Task: estimate the HSE06-D3(BJ)//r2SCAN+rVV10 result for the reaction [CO2]H* + RuO4 → [CO2]ORuO2(OH)* at a full inhibitor layer of HCOOH (bound by HCOOH + OH* → CHO2* + H2O; 1.4 per nm²), less one molecule per cell, on amorphous SiO2 with a methylated surface, used as a model of SiOCH, having 2.8 Si-CH3 and 1.4 OH per square nanometer (1.45 nm² of surface per supercell) (remark: not checked against measurements; one patch of a glass that a learned potential made; the slab may have a lower form).
Answer: E_TS − E(separated reactants) 0.29 eV, ΔE‡ (from the adsorbed state) 0.93 eV and energy of the adsorbed products relative to the separated reactants -2.84 eV